Computed values

When cadmium mercury telluride (CdHg3Te4) in I-42m is calculated with DFT-r2SCAN, the a-axis lattice constant is 6.569 Å, the lattice parameter c is 13.14 Å, the theoretical density is 7.172 g/cc, the mean nearest-neighbour distance is 2.842 Å, the d_min(Cd–first shell) is 2.840 Å and the longest Cd–X distance (X = first-shell neighbor) is 2.840 Å.